Computed values

TiO₂ in the rutile structure (stress-free, space group I212121, the ideal rutile cell's axes a ≤ b) was studied in PBEsol (remark: the same calculation in r2SCAN+rVV10 missed its lab check; its symmetry isn't settled; undoped rutile TiO2 comes out much too soft), where its soft-mode frequency along a equals 105 cm-1, its soft-mode frequency along b equals 105 cm-1, its soft-mode frequency along c equals 75 cm-1, its soft-mode share of the ionic permittivity along a equals 0.49, its soft-mode share of the ionic permittivity along b equals 0.49 and its soft-mode share of the ionic permittivity along c equals 1.
Ruddlesden-Popper Sr3Zr2O7 ((001) film at 0% biaxial strain, space group Cmc21, the ideal Ruddlesden-Popper cell's axes a ≤ b) was studied in PBEsol (remark: the same calculation in r2SCAN+rVV10 missed its lab check; r2SCAN+rVV10 missed a lab check of how strain shifts anatase's soft mode), where its soft-mode frequency along a equals 133 cm-1, its soft-mode frequency along b equals 133 cm-1, its soft-mode frequency along c equals 152 cm-1, its soft-mode share of the ionic permittivity along a equals 0.20, its soft-mode share of the ionic permittivity along b equals 0.20 and its soft-mode share of the ionic permittivity along c equals 0.16.
rutile TiO2 with 2 Al for Ti and 1 O vacancy in 16 formula units (lowest arrangement found, (110) film at +1% biaxial strain, space group Cm, the ideal rutile cell's axes a ≤ b) was studied in PBEsol (remark: the same calculation in r2SCAN+rVV10 missed its lab check; the rutile cell can't hold a distortion that may lower it; for one orientation of the dopants; the cell is polar, so this may be a frozen ferroelectric's response; r2SCAN+rVV10 missed a lab check of how strain shifts anatase's soft mode; undoped rutile TiO2 comes out much too soft), where its soft-mode frequency along a equals 67 cm-1, its soft-mode frequency along b equals 67 cm-1, its soft-mode frequency along c equals 87 cm-1, its soft-mode share of the ionic permittivity along a equals 0.40, its soft-mode share of the ionic permittivity along b equals 0.40 and its soft-mode share of the ionic permittivity along c equals 0.36.
Within PBEsol, the perovskite polymorph of SrZrO₃ (film orientation: (001), biaxial strain: -3%, SG: P21/m, axes: pseudocubic, a ≤ b) (remark: the same calculation in r2SCAN+rVV10 missed its lab check; r2SCAN+rVV10 missed a lab check of how strain shifts anatase's soft mode) is found to have a soft-mode frequency along a of 131 cm-1, a soft-mode frequency along b of 141 cm-1, a soft-mode frequency along c of 87 cm-1, a soft-mode share of the ionic permittivity along a of 0.18, a soft-mode share of the ionic permittivity along b of 0.15 and a soft-mode share of the ionic permittivity along c of 0.30.